Simulation summary

compound & space group & system & theory & volume per atom [Å³/atom] \\
\hline
ordered In₀.₆Al₀.₄As & R3m & +3% uniaxial deformation along [0001] & r2SCAN & 26.6 \\
Li3AgBr2 & I4/mmm & - & HSE06 & 21.0 \\
ordered Cd₀.₅Hg₀.₂₅Zn₀.₂₅Te & Pm & - & rev-vdW-DF2 & 33.8 \\
ordered Hg₀.₇₅Zn₀.₂₅Se & I4̄2m & - & r2SCAN & 27.6 \\